Crystal	Symmetry	Case	Method	Remark	Result
C40 tungsten silicide	-	K incorporated on the W sublattice (K<sub>W</sub>), 1 in 9	BEEF-vdW	-	calculated highest occupied to lowest unoccupied eigenvalue gap 0.000 eV
ScIn<sub>2</sub>Ga<sub>3</sub>N<sub>6</sub>	P3m1	C incorporated on the N sublattice (C<sub>N</sub>) (next to 3 Ga and 1 Sc), 1 in 24	AM05	-	calculated highest occupied to lowest unoccupied eigenvalue gap 0.000 eV
Cr<sub>2</sub>CoGaO<sub>6</sub>	R3	-	hybrid DFT (HSE06)	-	calculated highest occupied to lowest unoccupied eigenvalue gap 2.790 eV; maximum local spin moment 2.884 Bohr magnetons
NaLaCoWO<sub>6</sub>	P2<sub>1</sub>/m	neutral missing Co atom (v<sub>Co</sub>), 40-atom cell	PBE0	-	calculated highest occupied to lowest unoccupied eigenvalue gap 0.713 eV; total spin moment m<sub>s</sub> of the cell 11 Bohr magnetons; maximum local spin moment 3.170 Bohr magnetons
Hf<sub>3</sub>TiS<sub>4</sub>Se<sub>4</sub>	P-3m1	N incorporated on the S sublattice (N<sub>S</sub>) (site 2 of 2), 1 in 12	r2SCAN+D3(BJ)	-	calculated highest occupied to lowest unoccupied eigenvalue gap 0.000 eV
Sn<sub>2</sub>Si<sub>2</sub>Ge<sub>3</sub>	Cm	In incorporated on the Sn sublattice (In<sub>Sn</sub>) (site 2 of 4), 1 in 12	hybrid DFT (HSE06)	-	calculated highest occupied to lowest unoccupied eigenvalue gap 0.000 eV
Ca<sub>2</sub>Ga<sub>2</sub>O<sub>5</sub>	Ima2	Pb incorporated on the Ga sublattice (Pb<sub>Ga</sub>) (6-fold site), 1 in 8	DFT (LDA)	-	calculated highest occupied to lowest unoccupied eigenvalue gap 0.000 eV
Ba<sub>2</sub>HfTe<sub>4</sub>	P2<sub>1</sub>/m	vanadium incorporated on the Hf sublattice, 1 in 4	hybrid DFT (HSE06)	-	calculated highest occupied to lowest unoccupied eigenvalue gap 1.511 eV; total spin moment m<sub>s</sub> of the cell 1 Bohr magnetons; maximum local spin moment 1.375 Bohr magnetons
Ga3AlAs2Sb2	Pm	neutral Al-on-Sb antisite (next to 4 Ga), 32-atom cell	DFT (r2SCAN)	-	calculated highest occupied to lowest unoccupied eigenvalue gap 0.000 eV
chalcopyrite copper indium selenide	I-42d	Cl incorporated on the Se sublattice (Cl<sub>Se</sub>), 1 in 16	DFT (r2SCAN)	-	calculated highest occupied to lowest unoccupied eigenvalue gap 0.000 eV
Tl<sub>2</sub>MnCl<sub>2</sub>Br<sub>4</sub>	I4/mmm	neutral Cl-on-Mn antisite defect (Cl<sub>Mn</sub>), 36-atom cell	hybrid DFT (HSE06)	doubtful: the cell's symmetry or starting geometry may have kept it from a lower structure	calculated highest occupied to lowest unoccupied eigenvalue gap 0.000 eV
B-V2O5	C2/c	Pt substituting for V, 25% Pt	hybrid DFT (HSE06)	-	calculated highest occupied to lowest unoccupied eigenvalue gap 1.092 eV; total spin moment m<sub>s</sub> of the cell 1 Bohr magnetons; maximum local spin moment 0.556 Bohr magnetons
InGa<sub>4</sub>Al<sub>3</sub>Se<sub>8</sub>	P3m1	Si incorporated on the Al sublattice (Si<sub>Al</sub>) (site 1 of 3), 1 in 12	HSE06+D3(BJ)	-	calculated highest occupied to lowest unoccupied eigenvalue gap 0.000 eV
Mg4Zn4S7Se	P3m1	Bi substituting for Zn (site 4 of 4), 1 in 12	PBEsol0	-	calculated highest occupied to lowest unoccupied eigenvalue gap 1.873 eV; total spin moment m<sub>s</sub> of the cell 1 Bohr magnetons; maximum local spin moment 0.362 Bohr magnetons
CsScS<sub>2</sub>	R-3m	Ti incorporated on the Sc sublattice (Ti<sub>Sc</sub>), 1 in 7	DSH	-	calculated highest occupied to lowest unoccupied eigenvalue gap 3.299 eV; total spin moment m<sub>s</sub> of the cell 1 Bohr magnetons; maximum local spin moment 0.920 Bohr magnetons
rock-salt SnSe	Fm-3m	-	PBEsol+U	doubtful: the k-points may have missed a band edge, or a crossing of bands	calculated highest occupied to lowest unoccupied eigenvalue gap 0.030 eV